Computed values

When tetragonal intermetallic Zr<sub>4</sub>MoAl<sub>3</sub> in I4/mmm, no. 139 is calculated with r2SCAN meta-GGA, the density of states within about 0.2 eV of the Fermi level is 0.540 states/eV per atom.
We ran BEEF-vdW on orthorhombic CHfNTi in Pmn2<sub>1</sub>, no. 31 and found that its density of states within about 0.2 eV of the Fermi level is 0.303 states/eV per atom.
When tetragonal intermetallic TiIn<sub>3</sub> in I4/mmm, no. 139 is calculated with SCAN, the density of states within about 0.2 eV of the Fermi level is 0.475 states/eV per atom and the mean Fermi velocity is 4.848 10⁵ m/s.
When hexagonal intermetallic FeCo<sub>5</sub> in P-62m, no. 189 is calculated with GGA-PBEsol, the density of states within about 0.2 eV of the Fermi level is 1.046 states/eV per atom, the spin polarisation near the Fermi level is -52.93 % and the largest spin moment on one atom is 2.395 μB.
We ran r2SCAN meta-GGA on SrAuSb in P-6m2 (+1.6% uniaxial strain along [11-20], other dimensions held) and found that its density of states within about 0.2 eV of the Fermi level is 0.092 states/eV per atom, its energy relative to the unstrained cell is 2.723 meV/atom and its uniaxial stress, positive in tension is 1.945 GPa.
We ran GGA-PBEsol on trigonal SrLaPt<sub>2</sub>P<sub>2</sub> (strontium lanthanum platinum phosphide) in P-3m1, no. 164 and found that its density of states within about 0.2 eV of the Fermi level is 0.222 states/eV per atom, its shear modulus (Hill average) is 45.93 GPa, its Young's modulus (Hill average) is 120.3 GPa, its elastic constant C11 is 207.7 GPa, its elastic constant C12 is 112.5 GPa and its elastic constant C13 is 56.77 GPa.
When Sn2GeSi in Pmm2 (-1.5% uniaxial strain along [010]) is calculated with rMS-RPBEl, the density of states within about 0.2 eV of the Fermi level is 0.044 states/eV per atom, the energy relative to the unstrained cell is 2.250 meV/atom and the uniaxial stress, positive in tension is -1.653 GPa.
When 4H hexagonal silver (-1% biaxial strain parallel to (0001)) is calculated with TPSS, the density of states within about 0.2 eV of the Fermi level is 0.275 states/eV per atom and the mean Fermi velocity is 13.67 10⁵ m/s.
When orthorhombic intermetallic CaAg<sub>3</sub>Ga<sub>2</sub> in Cmmm, no. 65 ((001) in-plane biaxial strain of +2%, no out-of-plane cell relaxation) is calculated with HSE06 hybrid DFT, the density of states within about 0.2 eV of the Fermi level is 0.290 states/eV per atom and the mean in-plane stress, positive in tension is 2.645 GPa.
We ran GGA-PBEsol on CrFe4Co in F-43m (on the lattice of CrFe4Pd) (remark: doubtful) and found that its density of states within about 0.2 eV of the Fermi level is 0.990 states/eV per atom, its spin polarisation near the Fermi level is -15.06 % and its largest spin moment on one atom is 2.486 μB.
We ran HSEsol on orthorhombic ZnGa<sub>3</sub>Ge<sub>4</sub> (zinc gallium germanide) in Imm2, no. 44 and found that its density of states within about 0.2 eV of the Fermi level is 0.304 states/eV per atom.
We ran OFR2 on orthorhombic intermetallic MoPt<sub>2</sub> in Immm, no. 71 and found that its density of states within about 0.2 eV of the Fermi level is 0.621 states/eV per atom and its mean Fermi velocity is 5.249 10⁵ m/s.
We ran GGA-PBEsol on tetragonal intermetallic TiZrAg in I4mm, no. 107 and found that its density of states within about 0.2 eV of the Fermi level is 0.747 states/eV per atom, its mean Fermi velocity is 3.204 10⁵ m/s, its shear modulus (Hill average) is 45.48 GPa, its Young's modulus (Hill average) is 120.9 GPa, its elastic constant C11 is 179.1 GPa and its elastic constant C12 is 62.23 GPa.
We ran DFT-LDA on Hf2ZrWN4 in P3m1 and found that its density of states within about 0.2 eV of the Fermi level is 0.395 states/eV per atom.
We ran HSE12s+SOC on Mo2N in P63/mmc and found that its density of states within about 0.2 eV of the Fermi level is 0.519 states/eV per atom.
We ran r2SCAN meta-GGA on tetragonal GeIr<sub>2</sub>PY in I4mm, no. 107 and found that its density of states within about 0.2 eV of the Fermi level is 0.332 states/eV per atom, its Drude plasma energy (mean over directions) is 4.262 eV, its Drude plasma energy (in the basal plane) is 3.625 eV, its Drude plasma energy (along c) is 5.310 eV, its resistivity times mean free path, ρλ (mean over directions) is 16.94 10⁻¹⁶ Ω m² and its resistivity times mean free path, ρλ (in the basal plane) is 20.78 10⁻¹⁶ Ω m².
We ran rVV10 on trigonal S<sub>3</sub>TeZr<sub>2</sub> in P3m1, no. 156 (+0.5% biaxial strain parallel to (0001)) and found that its density of states within about 0.2 eV of the Fermi level is 0.265 states/eV per atom, its energy relative to the unstrained cell is 0.387 meV/atom and its mean in-plane stress, positive in tension is 0.563 GPa.
We ran r2SCAN meta-GGA on hexagonal intermetallic MgAg<sub>2</sub>Zn<sub>3</sub> in P6/mmm, no. 191 (in the MgPd<sub>2</sub>Zn<sub>3</sub> lattice) and found that its density of states within about 0.2 eV of the Fermi level is 0.259 states/eV per atom, its Drude plasma energy (mean over directions) is 6.930 eV, its Drude plasma energy (in the basal plane) is 6.369 eV, its Drude plasma energy (along c) is 7.933 eV, its resistivity times mean free path, ρλ (mean over directions) is 11.50 10⁻¹⁶ Ω m² and its resistivity times mean free path, ρλ (in the basal plane) is 12.88 10⁻¹⁶ Ω m².
When HfZrS2Te2 in P-3m1 (+1.5% biaxial strain in the (0001) plane, other dimensions held) is calculated with r2SCAN+rVV10, the density of states within about 0.2 eV of the Fermi level is 0.274 states/eV per atom and the mean in-plane stress, positive in tension is 1.691 GPa.
When tetragonal intermetallic CoNi<sub>8</sub> in I4/mmm, no. 139 is calculated with r2SCAN+rVV10, the density of states within about 0.2 eV of the Fermi level is 0.968 states/eV per atom, the spin polarisation near the Fermi level is -71.77 % and the largest spin moment on one atom is 2.051 μB.
When Au4Cu3 in I4/mmm is calculated with HSE06 hybrid DFT, the density of states within about 0.2 eV of the Fermi level is 0.236 states/eV per atom.
When tetragonal BaGe<sub>2</sub>PdSi in I4mm, no. 107 (+2% biaxial strain parallel to (100)) is calculated with MS0, the density of states within about 0.2 eV of the Fermi level is 0.366 states/eV per atom, the energy relative to the unstrained cell is 6.444 meV/atom and the mean in-plane stress, positive in tension is 2.200 GPa.
When hexagonal intermetallic MgZnIn in P-62m, no. 189 is calculated with GGA-PBEsol, the density of states within about 0.2 eV of the Fermi level is 0.318 states/eV per atom.
We ran vdW-DF3-opt2 on cubic palladium monogermanide in P2<sub>1</sub>3, no. 198 (external pressure of 10 GPa) and found that its density of states within about 0.2 eV of the Fermi level is 0.314 states/eV per atom.